First-principles data

Calculations on RuO4 adsorbed on a full inhibitor layer of HCOOH (bound by HCOOH + OH* → CHO2* + H2O; 4.1 per nm²) on amorphous SiO2 with 4.1 OH/nm² (surface cell area 1.45 nm²) with ωB97M-V//r²SCAN+rVV10 (remark: not checked against measurements; one patch of a glass that a learned potential made; the slab has a lower form) yield an energy change on adsorption of the intact molecule (negative if bound) of -0.68 eV.